We ran DFT-HSE06 on wurtzite-stannite HgCu$_{2}$GeS$_{4}$ and found that its computed band gap is 1.2 eV. In experiments on it, the band gap is 1.6 eV (high-temperature orthorhombic). We ran PBEsol+DMFT on WTiSe$_{2}$Te$_{2}$ in P$\bar{6}$m2 and found that its largest lasting moment of a d shell in the paramagnet is 0.152 μB, its largest instantaneous moment of a d shell is 1.603 μB and its mass enhancement of the quasiparticles is 1.096. When Ge$_{3}$S$_{5}$Se in Cm is calculated with optB88-vdW (remark: without LO-TO splitting), the top optical phonon is 358 cm⁻¹. When H4SnNBr3 in R3 is calculated with GAM (remark: without LO-TO splitting), the top optical phonon is 3480 cm⁻¹. When the V-Pt compound V$_{4}$Pt in C2/m is calculated with DFT-PBEsol, the volume is 13 Å³ per atom. When Ti5Rh3 in Im-3m is calculated with DFT-r2SCAN, the density of states within about 0.2 eV of the Fermi level is 1.125 states/eV per atom. We ran r²SCAN+D3(BJ) on Ag2RaSiS4 in I-42m (remark: without LO-TO splitting) and found that its top optical phonon is 514 cm⁻¹. We ran DFT-r2SCAN on ZnHgCdMgO$_{4}$ in Cm and found that its highest zone-centre vibration of the computed cell is 543.9 cm⁻¹ and its energy of mixing from MgCd2ZnO4 and MgHg2ZnO4 in the Cm structure is -0.892 meV/atom. When Sr2GeSiN4 in I-4 is calculated with DFT-r2SCAN (remark: doubtful), the mean electron mass is 0.34 electron masses. When molybdenum nickel silicide (MoNiSi$_{2}$) in P4/nmm is calculated with DFT-HSE06, the density of states within about 0.2 eV of the Fermi level is 0.166 states/eV per atom, the shear modulus (Hill average) is 127.4 GPa, the Young's modulus (Hill average) is 319.1 GPa, the elastic constant C11 is 355.7 GPa, the elastic constant C12 is 167.4 GPa and the elastic constant C13 is 138.1 GPa. We ran HSE06+D3(BJ) on ordered Ta$_{0.25}$Nb$_{0.75}$S$_{2}$ in C2/m (remark: without LO-TO splitting) and found that its top optical phonon is 429 cm⁻¹. We ran LAK on hafnium gallium nitride (Hf$_{2}$GaN) in P6$_{3}$/mmc (uniaxial ε_[1$\bar{1}$00] = +1.5%, ε$_{⊥}$ = 0) and found that its computed band gap is 0.0 eV.